Computed values

compound, symmetry, functional, result
Zr4FeRh, I422, r²SCAN, spontaneous magnetization 0.22 T; spin polarization P at the Fermi energy -3 %
BaPtCm2O5, "P4/mbm, #127", r²SCAN, m_e* in the ab plane 2.5 m_0; electron mass parallel to the c-axis 20 m_0